CaMg4Zr (space group P-6m2)
functional: LAK
density of states within about 0.4 eV of the Fermi level: 0.850 states/eV per atom

NbSi8Ti3 (space group Pmm2)
functional: rSCAN
remark: doubtful: the average over energy may be far from the value at the Fermi level itself, and can even change the other way
density of states within about 0.4 eV of the Fermi level: 0.299 states/eV per atom

CoFeGa4O8 (space group F-43m), external pressure of 9 GPa
functional: LDA
remark: doubtful
density of states within about 0.4 eV of the Fermi level: 0.407 states/eV per atom
spin polarisation near the Fermi level: -99.75 %

Al8CuRh2Ti (space group Cmmm), -1.5% [001] uniaxial strain
functional: PBE
density of states within about 0.4 eV of the Fermi level: 0.393 states/eV per atom
energy relative to the unstrained cell: 2.530 meV/atom
uniaxial stress, positive in tension: -2.870 GPa

MoV3O8 (space group Cm), at 3 GPa
functional: PBE+U
density of states within about 0.4 eV of the Fermi level: 0.311 states/eV per atom

Pt4SSe4Te3 (space group Pm), sheared by +3.6% between the [010] and [001] axes
functional: r2SCAN+D3(BJ)
remark: doubtful
density of states within about 0.4 eV of the Fermi level: 0.258 states/eV per atom

Fe2PdPt (space group Pmm2), in the ferromagnetic phase
functional: PBE
density of states within about 0.4 eV of the Fermi level: 0.798 states/eV per atom
spin polarisation near the Fermi level: -45.88 %
largest spin moment on one atom: 2.997 μB

Co4PtSi10 (space group C2/m)
functional: PBE
density of states within about 0.4 eV of the Fermi level: 0.309 states/eV per atom

CdSe6SiW6 (space group P-6)
functional: WC
density of states within about 0.4 eV of the Fermi level: 0.312 states/eV per atom

AlGa5N5P (space group P3m1)
functional: PBE
density of states within about 0.4 eV of the Fermi level: 0.054 states/eV per atom

Co3MoNb3Ru5 (space group Pmm2), +2% [001] uniaxial strain, lateral dimensions fixed
functional: LDA
density of states within about 0.4 eV of the Fermi level: 1.041 states/eV per atom
energy relative to the unstrained cell: 6.115 meV/atom
uniaxial stress, positive in tension: 7.330 GPa

ZrSi7C5Ge3 (space group Pm)
functional: LAK
density of states within about 0.4 eV of the Fermi level: 0.099 states/eV per atom

C3Ge3PbSi5 (space group P3m1)
functional: PBEsol
density of states within about 0.4 eV of the Fermi level: 0.140 states/eV per atom

GeSiSn2 (space group Pm), sheared by +1.2% between the [010] and [100] axes
functional: PBE
density of states within about 0.4 eV of the Fermi level: 0.094 states/eV per atom
energy relative to the unstrained cell: 0.406 meV/atom
shear stress: 0.379 GPa

monoclinic Bi2Rh, biaxially strained by +3% in the (001) plane
functional: LDA
density of states within about 0.4 eV of the Fermi level: 0.422 states/eV per atom

S8Sn3Ti (space group Pm), biaxially strained by -0.8% in the (001) plane
functional: vdW-DF-cx
remark: doubtful
density of states within about 0.4 eV of the Fermi level: 0.122 states/eV per atom

TaTiN2 (space group P-6)
functional: PBE+rVV10L
density of states within about 0.4 eV of the Fermi level: 0.359 states/eV per atom

Ba2O6SbV (space group P4/mmm), collinear AFM, moments changing sign from one (100) plane to the next
functional: PBE
remark: doubtful: the average over energy may be far from the value at the Fermi level itself, and can even change the other way
density of states within about 0.4 eV of the Fermi level: 0.344 states/eV per atom

CrN2Ti (space group P2/m), sheared by +4.5% between the [001] and [010] axes
functional: PBEsol
density of states within about 0.4 eV of the Fermi level: 0.435 states/eV per atom
spin polarisation near the Fermi level: 1.86 %
largest spin moment on one atom: 2.203 μB
energy relative to the unstrained cell: 11.72 meV/atom
shear stress: 9.399 GPa

Li3NbNi4O8 (space group C2/m), spin-unpolarized
functional: PBE
remark: doubtful
density of states within about 0.4 eV of the Fermi level: 0.422 states/eV per atom
energy relative to the ferromagnetic start: -48.09 meV per Ni atom

STe2V2 (space group P3m1), biaxially strained by -3.6% in the (0001) plane, cell otherwise fixed
functional: PBE
remark: doubtful
density of states within about 0.4 eV of the Fermi level: 0.620 states/eV per atom
largest spin moment on one atom: 0.876 μB
energy relative to the unstrained cell: 42.79 meV/atom

AlCuO12Sb4 (space group P2/m)
functional: PBE+U
remark: doubtful: the average over energy may be far from the value at the Fermi level itself, and can even change the other way
density of states within about 0.4 eV of the Fermi level: 0.081 states/eV per atom

V2Mo2Ge3Si5 (space group Amm2)
functional: SCAN
density of states within about 0.4 eV of the Fermi level: 0.346 states/eV per atom

AuIn4Ni6Pd (space group Pmm2)
functional: AM05
density of states within about 0.4 eV of the Fermi level: 0.766 states/eV per atom